With WC, we obtain for rhombohedral CaCuF$_{6}$ [R$\bar{3}$] (-1.6% (0001) biaxial strain) a calculated band-gap energy of 0.00 eV. With HISS, we obtain for monoclinic Ga$_{4}$Sn$_{3}$GeSe$_{4}$ [Cm] a calculated band-gap energy of 0.00 eV. With r²SCAN, we obtain for trigonal RaSr$_{2}$Se$_{3}$ [P$\bar{3}$m1] (+1% (11$\bar{2}$0) biaxial strain) a calculated band-gap energy of 2.56 eV. With HSE06, we obtain for PdAl [P213] a calculated band-gap energy of 0.00 eV. Calculations on monoclinic ordered Ta$_{0.5}$Nb$_{0.5}$Pt [C2/m] (+0.8% (001) biaxial strain) with GGA-PBEsol yield a calculated band-gap energy of 0.00 eV. Calculations on PbFBr [P4/nmm] with RS-DDH yield a calculated band-gap energy of 4.07 eV. With HSE06, we obtain for orthorhombic In$_{4}$AuSb$_{5}$ [Imm2] (lattice parameters set to In$_{4}$GaSb$_{5}$ values) a calculated band-gap energy of 0.00 eV. With GLLB-SC, we obtain for rhombohedral CaMgTe$_{2}$ [R$\bar{3}$m] (-2.4% (0001) biaxial strain) a calculated band-gap energy of 3.06 eV. With LDA, we obtain for tetragonal AlGaSe$_{5}$ [I$\bar{4}$] (at 2 GPa) a calculated band-gap energy of 1.57 eV. Calculations on hexagonal NbMoSi [P$\bar{6}$2m] with HISS yield a calculated band-gap energy of 0.00 eV. With HSE06, we obtain for trigonal YAu$_{2}$As$_{2}$ [P$\bar{3}$m1] a calculated band-gap energy of 0.00 eV. Calculations on tetragonal MgAg$_{2}$SnS$_{4}$ [I$\bar{4}$2m] (lattice parameters set to MgAg$_{2}$SnSe$_{4}$ values) with HSE06 yield a calculated band-gap energy of 1.50 eV.